2H-SiC (P63mc), +1.5% biaxial strain in the (10-10) plane
functional: GW (G0W0 from PBEsol)
computed band gap: 3.01 eV
lab value: unstrained SiC (2H, P63mc): band gap = 3.3 eV

Al2FeLa3O9 (P4/mmm, #123), +1.5% [001] uniaxial strain
functional: CHGNet 0.3.0 (machine-learned potential)
energy relative to the unstrained cell: 1.605 meV/atom
uniaxial stress, positive in tension: 3.017 GPa

In2PSb (R3m)
functional: LAK
formation energy: -0.33 eV per atom

Ti4AlGeC2 (P-6m2)
functional: LDA
formation energy: -0.84 eV per atom

BiF6NaRb2 (P4/mmm, #123)
functional: mBJ
computed smallest direct gap: 4.629 eV

hcp cadmium, at 4 GPa
functional: PBEsol
change in volume: -5.567 %

hexagonal Sb2Te (P-3m1), +1% biaxial strain in the (0001) plane, other dimensions held
functional: PBE+D3(BJ)
energy relative to the unstrained cell: 2.013 meV/atom
mean in-plane stress, positive in tension: 1.082 GPa

MgAlPO5 (P21/c)
functional: PET-OMat-S (machine-learned potential)
lowest optical phonon at the zone centre (negative if imaginary): 82.24 cm⁻¹